hydroxylated α-cristobalite SiO2(101) (single silanols, 4.9 OH/nm²), band of the antisymmetric C-H stretch of CH3 bonded to O (6 modes per cell) at the reacting site before the step O-Hf(OMe)3* + H2O → O-Hf(OH)(OMe)2* + MeOH (earlier: Hf(OMe)4 monomer binds at O-H and loses OMe as MeOH), 1.6 nm² surface cell
functional: r²SCAN+rVV10
remark: such values missed their lab check in r2SCAN+rVV10
harmonic freq. (intensity-weighted avg.): 3063 cm^-1
band position with Morse anharmonic correction: 2931 cm^-1
ω_harm (D in place of H): 2272 cm^-1